Compound, Symmetry, Functional, Formation energy [eV/atom]
Pt5Co2SiGe3, P3m1, MACE-MPA-0 (machine-learned potential), -0.2
Co2Mo2Si3Ge, P4mm, r²SCAN, 0.0